First-principles data

gaseous NbH3Cp2; PBE0-D3(BJ); shortest Nb-C distance (centre to ligand) 2.378 Å; longest Nb-C distance (centre to ligand) 2.392 Å; shortest Nb-H distance (centre to ligand) 1.730 Å; longest Nb-H distance (centre to ligand) 1.745 Å; intrinsic atomic orbital charge on the central Nb 0.72 e; Bader charge on the central Nb 1.69 e